Calculated properties

DFT-r2SCAN run on zirconia (P42/nmc, tetragonal), Mn substituting for Zr finished: QTAIM charge of the Mn atom with the defect in the +3 charge state = 2.13 e, QTAIM charge of the Mn atom with the defect in the +2 charge state = 2.09 e, QTAIM charge of the Mn atom with the defect in the +1 charge state = 2.04 e, QTAIM charge of the Mn atom with the defect in the 0 charge state = 2.02 e, QTAIM charge of the Mn atom with the defect in the -1 charge state = 1.83 e, QTAIM charge of the Mn atom with the defect in the -2 charge state = 1.54 e
r2SCAN+rVV10 run on h-BN (P63/mmc), Mn on B's site finished: QTAIM charge of the Mn atom with the defect in the +1 charge state = 1.62 e, QTAIM charge of the Mn atom with the defect in the 0 charge state = 1.49 e, QTAIM charge of the Mn atom with the defect in the -1 charge state = 1.30 e, QTAIM charge of the Mn atom with the defect in the -2 charge state = 1.18 e
DFT-r2SCAN run on indium gallium zinc oxide (R3m, rhombohedral), Mn substituting for Ga finished: QTAIM charge of the Mn atom with the defect in the +2 charge state = 2.02 e, QTAIM charge of the Mn atom with the defect in the +1 charge state = 1.96 e, QTAIM charge of the Mn atom with the defect in the 0 charge state = 1.79 e
r2SCAN+rVV10 run on MnCl2 (10-14) surface, top Mn atom (originally bonded to 5 Cl) carrying 1 PMe3, 1.58 nm² surface cell finished: Bader charge q of the manganese atom = 1.36 e, total ligand charge by Bader partitioning = 0.16 e, outward relaxation of the Mn atom = 0.35 Å, d_min(Mn–surface) = 2.46 Å, residual coordination number of the Mn atom to the surface = 5
r2SCAN+rVV10 run on aluminum antimonide (F-43m, cubic), Mn substituting for Al finished: QTAIM charge of the Mn atom with the defect in the 0 charge state = 0.76 e, QTAIM charge of the Mn atom with the defect in the -1 charge state = 0.77 e